DFT results

| Crystal | Case | Method | Remark | Result |
|---|---|---|---|---|
| α-cristobalite SiO2(101) with 4.9 single Si-OH groups per nm² | reaction O-SiH3* + H2O2 → O-SiH2(OH)* + H2O (oxidant's insertion; following O-H* + SiH3(NiPr2) → O-SiH3* + HNiPr2; the grafted Si is bonded to one O of the surface), surface cell area 1.63 nm² | transition-state theory on HSE06-D3(BJ)//r²SCAN+rVV10 | not checked against measurements | lg(k/s⁻¹), adsorbed state → TS, at 300 °C 2.4; lg(k/s⁻¹), adsorbed state → TS, at 400 °C 3.7 |
| otherwise hydrogen-terminated Si(110) surface | reaction AsH2* + H* → AsH* + H2(g) (elimination from an adsorbed fragment; the group's H leaves with the other site's H) at two bonded surface atoms (Ge-AsH2 and Ge-H), 1.25 nm² surface cell | transition-state theory on RPBE//r²SCAN+rVV10 | not checked against measurements | log₁₀ k at 400 °C (barrier crossing, k in s⁻¹) 2.3; log₁₀ k at 600 °C (barrier crossing, k in s⁻¹) 5.0; log₁₀ k at 800 °C (barrier crossing, k in s⁻¹) 6.7; log₁₀ k at 1000 °C (barrier crossing, k in s⁻¹) 7.9 |
| NH2/NH-terminated β-Si3N4(0001) (6.0 NH2/nm², 6.0 NH/nm²) | etch step (*N)2(*NH)SiH + HF(g) → (*N)2(*NH)SiF + H2(g) (HF replacing H), 1.50 nm² supercell | transition-state theory on HSE06-D3(BJ)//r²SCAN+rVV10 with a ωB97M-V cluster correction | r2SCAN+rVV10 missed its lab check on barriers | log₁₀[k(25 °C)/s⁻¹] for reaction from the adsorbed complex -18.9; log₁₀[k(250 °C)/s⁻¹] for reaction from the adsorbed complex -5.2; log₁₀[k(600 °C)/s⁻¹] for reaction from the adsorbed complex 2.2 |
| hydroxyl-terminated hexagonal La2O3(0001) with a surface OH density of 10.0 nm⁻² | reaction O-H* + InMe3 → O-InMe2* + CH4 (first ligand exchange), surface cell area 1.20 nm² | transition-state theory on rev-vdW-DF2//r²SCAN+rVV10 | r2SCAN+rVV10 missed its lab check on barriers | lg(k/s⁻¹), adsorbed state → TS, at 400 °C 7.0 |
| H-terminated Ge(110) except at the reaction site | reaction GeCl3* + H* → GeCl2* + HCl(g) (elimination from an adsorbed fragment; the group's Cl leaves with the other site's H) at two bonded surface atoms (Ge-GeCl3 and Ge-H), surface cell area 1.36 nm² | transition-state theory on HSE06-D3(BJ)//r²SCAN+rVV10 | not checked against measurements; the products lie above the transition state | log10 k (k in s⁻¹) at 300 °C -3.0; log10 k (k in s⁻¹) at 400 °C -0.5; log10 k (k in s⁻¹) at 500 °C 1.3 |
| otherwise clean GaAs(110), strained by −3.0% in its plane | reaction H* + H* → H2(g) (recombinative desorption) at two bonded surface atoms (Ga-H and As-H), 1.27 nm² cell | transition-state theory on RPBE//r²SCAN+rVV10 | r2SCAN+rVV10 missed its lab check on barriers; a higher saddle may lie on the way | log10 k (k in s⁻¹) at 400 °C 4.5; log10 k (k in s⁻¹) at 550 °C 6.1; log10 k (k in s⁻¹) at 700 °C 7.2 |